We ran MS0 on CaMgHf2O6 (space group Imm2) and found that its formation energy is -3.4 eV per atom.
We ran mBEEF on Al3InSi2S2 (space group C2) (remark: doubtful) and found that its hole mass (harmonic mean over directions) is 0.709 m_e.